PET-OMAD-S (machine-learned potential) predicts that rhombohedral YNaSe2 (R-3m, No. 166) has a bulk modulus of 38 GPa.
PBEsol predicts that CdTe ((001) biaxial strain, ε = +1%) has a mean electron mass of 0.05 m_e. As measured, unstrained CdTe (F-43m) has an electron mass of 0.1 m_e (298 K).
PBEsol gives AlAs (uniaxial strain ∥ [001]: +1%, transverse dimensions constant) (remark: doubtful) a mean electron mass of 0.31 m_e. Experimentally, unstrained AlAs (F-43m) has an electron mass of 0.35 m_e (density-of-states, approximate).
PBEsol predicts that Zr3NbN4 (Pm-3m) (on the lattice of Ti3NbN4) has a phonon-limited resistivity at 300 K of 9 μΩ cm.